First-principles data

* In<sub>3</sub>GaSe<sub>3</sub>S (space group #156): PBE+D3(BJ) conduction-band effective mass 0.09 m_0
* KAgO (space group #139): r²SCAN conduction-band effective mass 0.63 m_0
* Li<sub>2</sub>AsTaO<sub>6</sub> (space group #146): GGA-PBE (remark: doubtful) conduction-band effective mass 0.91 m_0
* LuYSe2F2 (space group R-3m, #166), (0001) in-plane biaxial strain of -0.8%: GGA-PBE conduction-band effective mass 0.50 m_0
* W<sub>3</sub>MoS<sub>8</sub> (space group #44), +2.25% biaxial strain parallel to (010), zero out-of-plane strain: PBE+D3(BJ) conduction-band effective mass 0.54 m_0
* GeBi<sub>3</sub>SbTe<sub>7</sub> (space group #156), (0001) plane strained biaxially by +2.4%: r²SCAN+rVV10 conduction-band effective mass 0.14 m_0
* As, sheet, +3% uniaxial strain in its plane, at right angles to a shortest lattice vector: revTPSS (remark: doubtful) conduction-band effective mass 0.37 m_0
* KScTi<sub>2</sub>O<sub>6</sub> (space group #38): GGA-PBEsol (remark: doubtful) conduction-band effective mass 2.17 m_0
* HfZrO<sub>4</sub> (space group #12), +1% biaxial strain parallel to (010), zero out-of-plane strain: GGA-PBE conduction-band effective mass 0.93 m_0
* TiO<sub>2</sub> (space group #227): GGA-PBEsol conduction-band effective mass 0.94 m_0 [experimental value: TiO2 (anatase, I41/amd): electron mass 1 m_e (approximate)]
* NaLiNb<sub>2</sub>O<sub>6</sub> (space group #146), -2.4% [0001] uniaxial strain, lateral dimensions fixed: r²SCAN conduction-band effective mass 1.47 m_0
* K<sub>5</sub>Sr<sub>2</sub>P<sub>3</sub> (space group #69): PBE+D3(BJ) conduction-band effective mass 0.18 m_0
* TiSnS<sub>4</sub> (space group #156), -0.75% strain applied along the [11-20] axis: PBE+D3(BJ) (remark: doubtful) conduction-band effective mass 0.74 m_0
* MgS (space group P63mc), -2.25% biaxial strain in the (11-20) plane, other dimensions held: GGA-PBEsol conduction-band effective mass 0.26 m_0
* LiAuTa<sub>2</sub>O<sub>6</sub> (space group #146), lattice fixed to that of LiAgTa<sub>2</sub>O<sub>6</sub>: GGA-PBEsol (remark: doubtful) conduction-band effective mass 1.16 m_0
* Cs<sub>3</sub>HI<sub>2</sub> (space group #123): DFT-LDA conduction-band effective mass 0.72 m_0
* GaAl3O6 (space group Cm): DFT-LDA conduction-band effective mass 0.38 m_0
* K<sub>2</sub>Na<sub>3</sub>Ag<sub>3</sub>Se<sub>4</sub> (space group #8): GGA-PBEsol conduction-band effective mass 0.25 m_0
* Ba<sub>2</sub>SrTi<sub>3</sub>O<sub>9</sub> (space group #65), (001) plane strained biaxially by -2%: r²SCAN conduction-band effective mass 0.62 m_0
* ZnGeO2 (space group P4mm): DFT-LDA conduction-band effective mass 1.05 m_0
* Pb2TiHfO6 (space group Amm2), at 3 GPa: GGA-PBEsol (remark: doubtful) conduction-band effective mass 0.96 m_0
* Li<sub>2</sub>LaBiS<sub>4</sub> (space group #12): GGA-PBEsol conduction-band effective mass 0.42 m_0
* GeSiO<sub>4</sub> (space group #9), (100) plane strained biaxially by +1%: r²SCAN conduction-band effective mass 0.52 m_0
* Ga2AlN3 (space group Immm), -1% uniaxial strain along [001]: r²SCAN conduction-band effective mass 0.30 m_0
* Sb<sub>2</sub>Se<sub>3</sub> (space group #62), +3% strain applied along the [010] axis: DFT-LDA (remark: doubtful) conduction-band effective mass 0.25 m_0 [experimental value: unstrained Sb2Se3 (Pnma): electron mass 2.2 m_e]
* Al<sub>2</sub>BiSe<sub>4</sub> (space group #126), lattice fixed to that of Ga<sub>2</sub>BiSe<sub>4</sub>: MS2 conduction-band effective mass 0.64 m_0
* SnSi<sub>4</sub>Ge<sub>5</sub> (space group #119), (001) plane strained biaxially by +1.5%: GFN1-xTB (tight binding) (remark: doubtful: the gap is so narrow that the bands may be inverted) conduction-band effective mass 0.22 m_0
* MgSiTa2O8 (space group P2): GGA-PBE conduction-band effective mass 1.67 m_0
* monoclinic LaTaO<sub>4</sub> (space group #14): MS2 (remark: doubtful) conduction-band effective mass 0.96 m_0
* MgCd<sub>2</sub>ZnO<sub>4</sub> (space group #6), +2% strain applied along the [001] axis: GGA-PBE conduction-band effective mass 0.14 m_0
* CaPbZr<sub>2</sub>O<sub>6</sub> (space group #121): r²SCAN (remark: doubtful) conduction-band effective mass 0.52 m_0
* Lu<sub>2</sub>Ge<sub>2</sub>O<sub>5</sub> (space group #164): rev-vdW-DF2 conduction-band effective mass 0.37 m_0